compound; symmetry; system; theory; median free path (heat carriers) [nm]; median speed (heat carriers) [km/s]; median lifetime (heat carriers) [ps]
hexagonal CaLa4O13Si3; No. 173; at a temperature of 300 K; r²SCAN; 24; 2.9; 7.1
orthorhombic F3ORu; No. 19; at a temperature of 600 K; r²SCAN; 11; 2.4; 4.0